First-principles data

Li2SnN2 (space group P-3m1, No. 164)
functional: GGA-PBE
bulk modulus: 113 GPa